Simulation summary

r2SCAN+rVV10 gives a Ni (001)/ZrSiO4 (101) (zircon structure) stack an interface distance d_int of 1.90 Å. r2SCAN+rVV10 with HSE06 band edges predicts that single-layer PtTe2 supported on 1T-TaSe2 (remark: this method failed a lab check: a barrier's change between two contacts, against spectra) has an n-type SBH of 0.754 eV and a p-type SBH of -0.103 eV.